| compound | case | theory | remark | total spin population on the Hf atoms [electrons] | total spin population on the N atoms [electrons] | total spin population on the O atoms [electrons] |
|---|---|---|---|---|---|---|
| monoclinic HfO2 | nitrogen-nitrogen pair (N_i–N_i), defect charge +1, electron spin 1/2, point symmetry ~C1 | hybrid DFT (HSE06) | this charge is never the stable one | 0.04 | 0.67 | 0.29 |